DFT results

1. rhombohedral LaNiSi2 (11-20) surface (space group R-3m), 5.9 Å thick film: AM05 (remark: doubtful: it includes the strain energy of another functional's geometry) surface energy 1.47 J/m2
2. tetragonal NiAgCu2 (100) surface (space group I4/mmm), 7.5 Å thick film: TM (remark: doubtful) density of states within about 0.2 eV of the Fermi level 0.622 states/eV per atom